Crystal, Symmetry, Case, Theory, Magnetic moment per atom [Bohr magnetons per atom]
NiC2N2SeS, Cm, -1.5% uniaxial strain along [010], TASK, 0.29